First-principles data

tetragonal CuRh<sub>5</sub>Ti<sub>4</sub> (P4/mmm), nickel dopant on a copper site (Ni<sub>Cu</sub>), on 1 of 4 sublattice sites / PET-OMat-S (machine-learned potential) / substitutional energy: 0.31 eV
rhombohedral P<sub>2</sub>SbSn<sub>4</sub> (R-3m), (10-11) slab, 10.5 Å slab / r²SCAN+SOC / WF: 4.60 eV
tetragonal Co<sub>3</sub>Ga<sub>2</sub>V (P4/mmm), (101) slab, 10.4 Å slab / vdW-DF2 / WF: 4.63 eV
rhombohedral Ag<sub>3</sub>NO<sub>3</sub>Se (R3c), phosphorus dopant on a selenium site (P<sub>Se</sub>), on 1 of 4 sublattice sites / HLE17 / net μ<sub>spin</sub> per cell: 1 μ_B / largest local spin magnetic moment μ<sub>spin</sub>: 0.384 μ_B
HfNi2Cu (I4/mmm), (100) surface, 7.5 Å film / AM05 / electronic DOS in a window of about ±0.2 eV centered on the Fermi energy: 0.865 states/eV per atom
cubic CuNiTe (F-43m), (110) slab, 8.2 Å slab / PBEsol / electronic DOS in a window of about ±0.2 eV centered on the Fermi energy: 0.524 states/eV per atom
monoclinic SbSe (C2/m), 2D sheet, number of layers: 3 / HSE06+D3(BJ) (remark: doubtful) / calculated energy band gap: 0.21 eV
rhombohedral CoNiO<sub>6</sub>Y<sub>2</sub> (R-3) / N12-SX / calculated maximum gap around the Fermi energy: 0.852 eV / calculated E<sub>LUMO</sub> − E<sub>HOMO</sub>: 0.852 eV / largest local spin magnetic moment μ<sub>spin</sub>: 0.877 μ_B
Cd4SeTe2S (Pm) / PET-OMAD-S (machine-learned potential) / E<sub>f</sub>: -0.46 eV/atom
zinc-blende magnesium selenide, germanium dopant on a selenium site (Ge<sub>Se</sub>), on 1 of 27 sublattice sites / DD-r²SCANH / net μ<sub>spin</sub> per cell: 2 μ_B / largest local spin magnetic moment μ<sub>spin</sub>: 0.606 μ_B
monoclinic F<sub>8</sub>Ge<sub>2</sub>Zr (C2/m) / rVV10 / minimum optical phonon frequency ω<sub>min</sub> at the Γ point (imaginary modes negative): 63.27 cm-1
tetragonal CrMn<sub>3</sub>V<sub>4</sub> (P4/mmm) / SevenNet-0 (machine-learned potential) / minimum optical phonon frequency ω<sub>min</sub> at the Γ point (imaginary modes negative): -37.81 cm-1
tetragonal ordered ZnSn<sub>0.5</sub>Ge<sub>0.5</sub>As<sub>2</sub> (I-4), lead dopant on a tin site (Pb<sub>Sn</sub>), on 1 of 5 sublattice sites / HSE06 / calculated maximum gap around the Fermi energy: 0.737 eV / calculated E<sub>LUMO</sub> − E<sub>HOMO</sub>: 0.737 eV
tetragonal Cs<sub>2</sub>GeI<sub>4</sub> (I4/mmm) / r2SCAN / calculated maximum gap around the Fermi energy: 1.142 eV / calculated E<sub>LUMO</sub> − E<sub>HOMO</sub>: 1.142 eV
Ca2Hf3O8 (C2/m), (110) surface, 5.5 Å film / GW (G₀W₀@r²SCAN) / calculated E<sub>g</sub>^dir: 6.260 eV
hexagonal BiCu<sub>3</sub>Sn<sub>2</sub> (P6<sub>3</sub>/mmc), antimony dopant on a tin site (Sb<sub>Sn</sub>), on 1 of 12 sublattice sites / PBEsol / electronic DOS in a window of about ±0.4 eV centered on the Fermi energy: 0.396 states/eV per atom
tetragonal HgNa<sub>2</sub>Se<sub>4</sub>Sn (I-4) / AM05 / conduction-band effective mass: 0.22 m₀
hexagonal Cu<sub>3</sub>Ir (P6<sub>3</sub>/mmc), (10-10) slab, 4.5 Å slab / HSE06 / WF: 4.93 eV
tetragonal MoTa<sub>2</sub> (I4/mmm), (110) slab, 9.1 Å slab / PBEsol / electronic DOS in a window of about ±0.2 eV centered on the Fermi energy: 0.852 states/eV per atom
Sr5Ca2 (C2/m), (001) surface, 9.1 Å film / rev-vdW-DF2 (remark: doubtful: it includes the strain energy of another functional's geometry) / surface energy per unit area: 0.48 J m⁻²
In3Ga3As2Sb4 (P3m1), Cd substituting for In (site 1 of 3), 1 in 9 / r2SCAN / cell length a: 4.339 angstrom / length of lattice vector c: 21.84 angstrom / average bond length at the dopant site (4 nearest neighbors): 2.755 angstrom / volumetric strain based on volume per atom: -0.552 %
SrCuMnTe3 (P21/m) / PBEsol / net magnetization: 0.67 Bohr magnetons per atom
tetragonal InIr<sub>2</sub>W (P4/mmm) / HSE12 / electronic DOS in a window of about ±0.2 eV centered on the Fermi energy: 0.337 states/eV per atom / mean magnitude of the group velocity on the Fermi surface: 8.785 10⁵ m/s
orthorhombic antimony oxysulfide (Cmc2<sub>1</sub>), (100) slab, 7.7 Å slab / HISS+SOC (remark: doubtful: the cells may differ in a second way, such as a distortion that only some of them made, so their differences needn't come from the stated change) / calculated E<sub>g</sub>^dir: 2.470 eV
rhombohedral Mg<sub>9</sub>SrY<sub>2</sub> (R-3m) / PBEsol / electronic DOS in a window of about ±0.4 eV centered on the Fermi energy: 0.854 states/eV per atom
tetragonal HNRa (I4mm), carbon dopant on a nitrogen site (C<sub>N</sub>), on 1 of 8 sublattice sites / PBEsol (remark: doubtful: the cell isn't fully relaxed) / calculated maximum gap around the Fermi energy: 0.263 eV / calculated E<sub>LUMO</sub> − E<sub>HOMO</sub>: 0.000 eV
monoclinic Ru<sub>6</sub>Si<sub>5</sub>Zn (C2/m), neutral zinc antisite on the silicon site (Zn<sub>Si</sub>) (site 2 of 3), 24-site supercell / PBEsol / electronic DOS in a window of about ±0.4 eV centered on the Fermi energy: 0.478 states/eV per atom
post-perovskite CaO<sub>3</sub>Rh / r2SCAN / E<sub>f</sub>: -1.96 eV/atom
triclinic ordered Sn<sub>1.25</sub>Ge<sub>0.25</sub>Si<sub>1.5</sub>N<sub>4</sub> (P1) / r2SCAN (remark: doubtful: two programs disagree under PBEsol) / E<sub>f</sub>: -0.50 eV/atom
TaP2 (P-1) / r2SCAN / cell length a: 3.294 angstrom / cell length b: 4.726 angstrom / length of lattice vector c: 6.800 angstrom / crystal density: 8.434 g/cm^3 / average nearest-neighbour interatomic distance: 2.453 angstrom / average nearest-neighbor distance around Ta (CN = 11): 2.757 angstrom; vs measured: TaP2 (NbAs2 type, C2/m): density 8.41 g/cm³
hexagonal GaTiZn (P-6m2), (11-20) slab, 16.7 Å slab / HSEsol / WF: 4.76 eV
tetragonal CoCrTi<sub>2</sub> (P4/mmm), (110) slab, 4.2 Å slab / r2SCAN / electronic DOS in a window of about ±0.2 eV centered on the Fermi energy: 1.081 states/eV per atom